First-principles data

| compound | symmetry | system | theory | result | observed |
|---|---|---|---|---|---|
| orthopyroxene zinc metasilicate | - | - | r2SCAN meta-GGA | bulk modulus 65 GPa | ZnSiO3 (high-pressure P21/c clinopyroxene): bulk modulus = 68 GPa (high-pressure phase, K0 referred to zero pressure) |
| NaSr3Be3(BO3)3F4 | No. 160 | - | HSE06 hybrid DFT | computed band gap 6.77 eV | - |
| GdOsIrSi2 | No. 119 | Os-189 Moessbauer spectrometry | r2SCAN meta-GGA | isomer shift against a source of ¹⁸⁹Ir (Os) 0.24 mm/s | - |
| Rb3NaTiO4 | P21/c | - | HSE06 hybrid DFT | computed least direct gap 4.89 eV; computed band gap with spin-orbit coupling 4.87 eV | - |
| CsCeSn2Cl8 | No. 2 | - | r2SCAN+U shifted to the HSE06 gap | refractive index at 589 nm (at 42° from a) 1.70; refractive index at 589 nm (at 19° from c) 1.75; refractive index at 589 nm (at 41° from b) 1.77 | - |
| TaCr2B6 | P6/mmm | - | r2SCAN meta-GGA | interband ε2 (0.5 eV) 33; interband ε2 (0.75 eV) 46; interband ε2 (1 eV) 39; interband ε2 (1.25 eV) 39; interband ε2 (1.5 eV) 43; interband ε2 (2 eV) 16 | - |
| K2NiS2 | No. 71 | - | r2SCAN meta-GGA | electron mass (along a) 0.51 m_e; electron mass (along b) 0.91 m_e; electron mass (along c) 36 m_e | - |
| Ca3Ni2Zn7 | R-3m | - | r2SCAN meta-GGA | states at the Fermi level per eV per atom of its element (Ca 3d) 0.59; states at the Fermi level per eV per atom of its element (Ni 3d) 0.73; states at the Fermi level per eV per atom of its element (Zn 3d) 0.009 | - |
| Sc2TiPd3 | No. 65 | - | r2SCAN meta-GGA | mean Bader charge (Sc) 1.58 e; mean Bader charge (Ti) 1.49 e; mean Bader charge (Pd) -1.55 e | - |
| LaTc4Ge2 | No. 65 | - | r2SCAN meta-GGA | mean interband ε2 from 800 to 2500 nm 25 | - |
| Sr2IrC | Immm | - | r2SCAN+rVV10 | absorption of a small sphere in water (400 to 700 nm) 36 μm²/μm³; absorption of a small sphere in water (700 to 1350 nm) 8.9 μm²/μm³ | - |
| BaAgAuSiTe4 | No. 5 | - | r2SCAN+rVV10 | field gradient Vzz (Ag) -13.8 ×10²¹ V/m²; field gradient's asymmetry (Ag) 0.23; field gradient Vzz (Ba) 3.52 ×10²¹ V/m²; field gradient's asymmetry (Ba) 0.61; quadrupole coupling size (Ba) 20.1 MHz; highest NQR line (Ba) 10.6 MHz | - |
| La2Pd3GaAl4 | No. 115 | - | r2SCAN meta-GGA | interband ε2 (0.5 eV) 93; interband ε2 (0.75 eV) 48; interband ε2 (1 eV) 29; interband ε2 (1.25 eV) 23; interband ε2 (1.5 eV) 25; interband ε2 (2 eV) 15 | - |
| Ge2IrTe2Se2 | No. 12 | - | r2SCAN+rVV10 | nearest neighbours (Ge–Ir) 2.45 Å; nearest neighbours (Ge–Se) 2.47 Å; nearest neighbours (Ir–Te) 2.64 Å | - |
| Tl2Sc2TeS6 | No. 12 | - | HSE06 hybrid DFT | computed band gap 1.89 eV | - |
| C6H16O4SSn | No. 2 | - | HSE06 hybrid DFT | computed least direct gap 6.27 eV; computed band gap with spin-orbit coupling 6.17 eV; computed least direct gap with spin-orbit coupling 6.27 eV | - |
| CaIr3Ga2 | P6/mmm | - | r2SCAN meta-GGA | elastic constant (C11) 266 GPa; elastic constant (C12) 106 GPa; elastic constant (C13) 126 GPa; elastic constant (C33) 328 GPa; elastic constant (C44) 86.1 GPa | - |
| Ba2SiTe2Se2 | No. 11 | - | r2SCAN+rVV10 | elastic constant (C46) -2.1 GPa | - |
| CuFeAlO4 | No. 4 | - | r2SCAN+U | hole mass (along b) 16 m_e; hole mass (along c) 34 m_e | - |
| CsYCdTe3 | No. 63 | - | r2SCAN+rVV10 | mean Bader basin volume (Cs) 39.3 Å³; mean Bader basin volume (Y) 16.6 Å³; mean Bader basin volume (Cd) 22.2 Å³; mean Bader basin volume (Te) 47.9 Å³ | - |
| Na4Pt3 | No. 191 | - | r2SCAN meta-GGA | unscreened plasma energy of free electrons 5.04 eV; least unscreened plasma energy over polarisations 3.74 eV; lowest plasmon 8.20 eV; plasmonic quality −ε1/ε2 at 633 nm 0.72; sunlight absorbed by an opaque piece 43 %; daylight through a 10 nm film 51 % | - |
| Sc2Cu6Al5 | No. 200 | - | r2SCAN meta-GGA | elastic constant (C11) 225 GPa; elastic constant (C12) 73.2 GPa; elastic constant (C44) 90.0 GPa | - |
| CdTaO3F | P21/m | - | r2SCAN meta-GGA | hole mass (at 2° from the normal to the ab plane) 6.2 m_e; hole mass (along b) 6.6 m_e; hole mass (at 2° from a) 8.8 m_e | - |
| ZnGa5Sn | P4/mmm | - | r2SCAN meta-GGA | states at the Fermi level per eV per atom of its element (Zn 3d) 0.013; states at the Fermi level per eV per atom of its element (Ga 4s) 0.12; states at the Fermi level per eV per atom of its element (Ga 4p) 0.25; states at the Fermi level per eV per atom of its element (Sn 5s) 0.089; states at the Fermi level per eV per atom of its element (Sn 5p) 0.38 | - |